Computed values

Compound  Space group  Theory  Density of states within about 0.4 eV of the Fermi level [states/eV per atom]
hexagonal Ti₅Ge₃ (titanium germanide)  P6₃/mcm  DFT (r2SCAN)  0.644